Simulation summary

Calculations on MoBr₄(ads) → MoBr₃(ads) + Br(ads) on hexagonal MoSi₂(101̄1) (Si termination) with rev-vdW-DF2 (remark: the surface itself rearranges; it probably has a faster way to split) yield a d(Mo–Br) at the transition state for the bond being cleaved of 3.58 angstrom, a rigid-slab imaginary frequency at the first-order saddle point, given as a positive number of 26 cm⁻¹, a net QTAIM charge on the adsorbate in the transition state of -1.30 e and a ΔE_ZPE‡ for the forward reaction of -0.01 eV.